Computed values

[SOGGA] BiIn₂SbTe₄ [P2/m], neutral vacant Sb site, calculated in a cell of 32 atoms: calculated gap between filled and empty levels = 0.000 eV
[r2SCAN+D3(BJ)-ATM] AsNbO₄ [Pc], P replacing O (site 3 of 4), 1 out of 16: net spin moment of the cell = 1 μB, largest spin moment on one atom = 0.482 μB
[r²SCAN] Al₃Co₂Zn [P4/mmm], (101)-oriented surface, d_slab = 8.2 Å: density of states within about 0.2 eV of the Fermi level = 0.351 states/eV per atom, spin polarisation near the Fermi level = 32.04 %, largest spin moment on one atom = 1.370 μB
[vdW-DF-cx] AgCa₂In [Fm3̄m], Au replacing Ag, 1 out of 8: density of states within about 0.4 eV of the Fermi level = 0.633 states/eV per atom
[PBEsol+DMFT] AlNi₂O₄ [I4₁/amd], neutral vacant Ni site, calculated in a cell of 28 atoms: largest lasting moment of a d shell in the paramagnet = 1.829 μB, largest instantaneous moment of a d shell = 1.872 μB
[r2SCAN+SOC] Ba₂Bi₄Mg₂Sc [C2/m], (001)-oriented surface, d_slab = 14.4 Å (remark: doubtful: it includes the strain energy of another functional's geometry): surface energy = 0.47 J/m2
[TM] PdAuO2 [P63/mmc], Ga substituting for Au, 1 in 8: density of states within about 0.4 eV of the Fermi level = 0.551 states/eV per atom
[LDA] zinc-blende PoZn: calculated gap between filled and empty levels = 0.000 eV